Within HSE06, near-interfacial nitrogen vacancy in the Si₄O₅N₂/Si(001) system (1.7 Å into the amorphous Si4O5N2 from interface 1, at a site bonded to 3 Si) (remark: one site in one model; the carrier is trapped on other atoms nearby; its rebonding leaves an atom further out short of a bond) is found to have a largest Hirshfeld spin of one atom, on Si (charge state 0) of 0.47 μB.